According to DFT-LDA, ordered Mo0.5W0.5Te2 (space group P-6m2) (remark: doubtful) has a directional harmonic mean hole mass ⟨1/mh*⟩⁻¹ of 1.449 m₀.